Q: What does DFT-r2SCAN give for the antimony interstitial (Sbᵢ) in sinoite (Si₂N₂O) (in the lowest form on its migration path) (remark: a rival form or path lies close; not checked against measurements)?
A: The lowest principal value of the elastic dipole (positive if it expands the crystal) (charge -1, Fermi level at the valence band top) is 10.1 eV, the middle principal value of the elastic dipole (positive if it expands the crystal) (charge -1, Fermi level at the valence band top) is 13.5 eV and the highest principal value of the elastic dipole (positive if it expands the crystal) (charge -1, Fermi level at the valence band top) is 37.3 eV.

Task: estimate the DFT-HSE06 result for the oxygen–yttrium complex (Oᵢ–Y(Al)) in corundum (Al₂O₃) (in its lowest form at each charge) (remark: the supercell may bias an open shell's anisotropy; not checked against measurements).
Answer: lowest principal value of the elastic dipole (positive if it expands the crystal) (charge +2, Fermi level at the valence band top) 31.0 eV, middle principal value of the elastic dipole (positive if it expands the crystal) (charge +2, Fermi level at the valence band top) 37.5 eV and highest principal value of the elastic dipole (positive if it expands the crystal) (charge +2, Fermi level at the valence band top) 49.3 eV

Q: What does DFT-r2SCAN give for the silicon–lithium complex (SiGa–LiGa) in GaN (in its lowest form at each charge) (remark: not checked against measurements)?
A: The lowest principal value of the elastic dipole (positive if it expands the crystal) (charge +1, Fermi level at the valence band top) is -9.2 eV, the middle principal value of the elastic dipole (positive if it expands the crystal) (charge +1, Fermi level at the valence band top) is -5.7 eV and the highest principal value of the elastic dipole (positive if it expands the crystal) (charge +1, Fermi level at the valence band top) is 0.4 eV.

Q: What does DFT-r2SCAN give for the carbon–carbon complex (Cᵢ–Cᵢ) in 4H-SiC (No. 186) (in its lowest form at each charge) (remark: not checked against measurements)?
A: The lowest principal value of the elastic dipole (positive if it expands the crystal) (charge +2, Fermi level at the valence band top) is 5.9 eV, the middle principal value of the elastic dipole (positive if it expands the crystal) (charge +2, Fermi level at the valence band top) is 21.6 eV and the highest principal value of the elastic dipole (positive if it expands the crystal) (charge +2, Fermi level at the valence band top) is 57.1 eV.

Q: What does DFT-r2SCAN give for the vacancy–arsenic complex (VSi–AsSi) in α-quartz SiO₂ (No. 154) (in its lowest form at each charge) (remark: depends on the cell's size; the supercell may bias an open shell's anisotropy; not checked against measurements)?
A: The lowest principal value of the elastic dipole (positive if it expands the crystal) (charge +1, Fermi level at the valence band top) is -24.2 eV, the middle principal value of the elastic dipole (positive if it expands the crystal) (charge +1, Fermi level at the valence band top) is 2.7 eV and the highest principal value of the elastic dipole (positive if it expands the crystal) (charge +1, Fermi level at the valence band top) is 13.9 eV.

Q: What does DFT-r2SCAN give for the titanium–germanium complex (TiAl–GeAl) in AlN (in its lowest form at each charge) (remark: not checked against measurements)?
A: The lowest principal value of the elastic dipole (positive if it expands the crystal) (charge -1, Fermi level at the valence band top) is 6.6 eV, the middle principal value of the elastic dipole (positive if it expands the crystal) (charge -1, Fermi level at the valence band top) is 17.2 eV and the highest principal value of the elastic dipole (positive if it expands the crystal) (charge -1, Fermi level at the valence band top) is 21.1 eV.

Q: What does DFT-HSE06 give for Si on Hf's site next to Si on Hf's site in monoclinic HfO2 (P21/c) (in its lowest form at each charge) (remark: the supercell may bias an open shell's anisotropy; not checked against measurements)?
A: The lowest principal value of the elastic dipole (positive if it expands the crystal) (charge +1, Fermi level at the valence band top) is -14.9 eV, the middle principal value of the elastic dipole (positive if it expands the crystal) (charge +1, Fermi level at the valence band top) is -3.1 eV and the highest principal value of the elastic dipole (positive if it expands the crystal) (charge +1, Fermi level at the valence band top) is 4.2 eV.

Q: What does DFT-HSE06 give for the silicon–aluminum complex (SiC–AlC) in C (No. 227) (in its lowest form at each charge) (remark: the pair may not be bound)?
A: The lowest principal value of the elastic dipole (positive if it expands the crystal) (charge 0) is 30.1 eV, the middle principal value of the elastic dipole (positive if it expands the crystal) (charge 0) is 62.5 eV and the highest principal value of the elastic dipole (positive if it expands the crystal) (charge 0) is 62.5 eV.

Q: What does DD-r2SCAN give for the scandium–chlorine complex (ScZr–ClO) in baddeleyite (ZrO₂) (in its lowest form at each charge) (remark: not checked against measurements)?
A: The lowest principal value of the elastic dipole (positive if it expands the crystal) (charge +2, Fermi level at the valence band top) is 4.8 eV, the middle principal value of the elastic dipole (positive if it expands the crystal) (charge +2, Fermi level at the valence band top) is 6.3 eV and the highest principal value of the elastic dipole (positive if it expands the crystal) (charge +2, Fermi level at the valence band top) is 13.2 eV.

Task: estimate the DFT-HSE06 result for a scandium atom occupying a hafnium lattice site (ScHf) in hafnon (HfSiO₄) (in its lowest form at each charge) (remark: not checked against measurements).
Answer: lowest principal value of the elastic dipole (positive if it expands the crystal) (charge -1, Fermi level at the valence band top) 1.6 eV, middle principal value of the elastic dipole (positive if it expands the crystal) (charge -1, Fermi level at the valence band top) 1.6 eV and highest principal value of the elastic dipole (positive if it expands the crystal) (charge -1, Fermi level at the valence band top) 3.2 eV

Q: What does DFT-r2SCAN give for the oxygen–magnesium complex (OP–MgGa) in GaP (in its lowest form at each charge) (remark: not checked against measurements)?
A: The lowest principal value of the elastic dipole (positive if it expands the crystal) (charge -1, Fermi level at the valence band top) is -8.0 eV, the middle principal value of the elastic dipole (positive if it expands the crystal) (charge -1, Fermi level at the valence band top) is -7.3 eV and the highest principal value of the elastic dipole (positive if it expands the crystal) (charge -1, Fermi level at the valence band top) is 2.9 eV.